First-principles data

Crystal, System, Method, Remark, Result
O vacancy near the interface of an amorphous HfO₂ layer on a MoS₂ monolayer, "6.1 Å deep in the a-HfO₂ layer measured from interface 2, bonded to 3 Hf", HSE06+D3(BJ), one site in one model; one charge is only metastable; this method missed its lab check; includes rebonding, vertical level above valence band of monolayer MoS2 (charge 0 to +1) 1.77 eV; relaxation energy after the vertical transition (charge 0 to +1) 1.30 eV; mass-weighted displacement ΔQ between the charge states (+1/0) 9.4 amu^½ Å
S vacancy near the interface of an amorphous Al₂O₃ layer on a MoS₂ monolayer, "depth 1.5 Å in the MoS₂ monolayer from interface 1, 3 Mo neighbours", HSE06+D3(BJ), one site in one model; a broken-symmetry spin state; this method missed its lab check; includes rebonding, vertical level above valence band of monolayer MoS2 (charge 0 to -1) 1.71 eV; relaxation energy after the vertical transition (charge 0 to -1) 0.31 eV; vertical level above valence band of monolayer MoS2 (charge -1 to 0) 1.13 eV; relaxation energy after the vertical transition (charge -1 to 0) 0.27 eV; mass-weighted displacement ΔQ between the charge states (0/-1) 5.0 amu^½ Å